DFT results

tetragonal LaAuO [P4/nmm, no. 129] was studied in r2SCAN, where its density equals 9.42 g cm⁻³, its signed distance to the hull of all other phases (positive above) equals -14 meV/atom and its atomisation energy per atom equals 5.80 eV/atom.

Within r2SCAN, monoclinic CuRhS<sub>4</sub> [P2<sub>1</sub>/c, no. 14] is found to have a magnetic moment of 0.00 μ_B/atom.

Within r2SCAN, cubic Be<sub>26</sub>NiSe<sub>27</sub>(110) surface [F-43m, no. 216] is found to have an ionisation energy of 6.14 eV.

monoclinic Sc<sub>5</sub>Co<sub>2</sub>(312) surface [C2/c, no. 15] (nonmagnetic calculation) was studied in r2SCAN, where its work function Φ equals 3.33 eV.

Within r2SCAN, interstitial Mg in TaW [Fd-3m] is found to have a ΔV<sub>rel</sub>(Mg_i) of 24.9 Å3 and a Δμ<sub>tot</sub> of the cell upon incorporation of a single Mg atom of 0.00 μB.

tetragonal Ta<sub>5</sub>Mo<sub>3</sub> [P4/mmm, no. 123] was studied in r2SCAN, where its formation energy equals -0.17 eV/atom.

half-Heusler ThNiSn was studied in r2SCAN, where its B<sub>0</sub> equals 105 GPa.

rhombohedral MgHfO<sub>3</sub> [R-3, no. 148] was studied in r²SCAN+rVV10, where its formation energy equals -3.49 eV/atom.

Within r2SCAN, monoclinic Ti<sub>5</sub>Rh<sub>6</sub>Ge [P2/m, no. 10] is found to have a B<sub>0</sub> of 208 GPa.

tetragonal Nb<sub>5</sub>W<sub>3</sub> [P4/mmm, no. 123] was studied in r2SCAN, where its mean atomic volume equals 17.1 Å³/atom.

monoclinic AsSe<sub>2</sub> [C2, no. 5] was studied in r²SCAN, of the electrons alone, at long wavelengths, where its Δn equals 0.886 and its index of refraction equals 3.073.

tetragonal Sr<sub>4</sub>As<sub>2</sub>O [I4/mmm, no. 139] was studied in r2SCAN, where its B<sub>0</sub> equals 51 GPa.

Within r²SCAN+rVV10, tetragonal MgZr<sub>3</sub>N<sub>4</sub>(100) surface [I4/mmm, no. 139] is found to have a work function Φ of 2.12 eV.

Within r2SCAN, cubic Laves phase CuBe<sub>2</sub>(111) surface is found to have a surface energy of 2.47 J/m^2.

Within the study of a defect in HSE06 (with r²SCAN's lattice and size correction), N on Ge's site in BaGe2O5 [Cmce] is found to have a depth of the defect donor level from the conduction band edge (HSE06 hybrid functional) of 1.32 eV, a defect acceptor charge transition level (CTL) relative to E<sub>V</sub> from the HSE06 hybrid functional of 2.64 eV and a deepest defect transition level measured from the nearer of the VBM and CBM (HSE06) of 1.32 eV.

Within r2SCAN, orthorhombic YAl [Cmcm, no. 63] is found to have a B<sub>0</sub> of 64 GPa.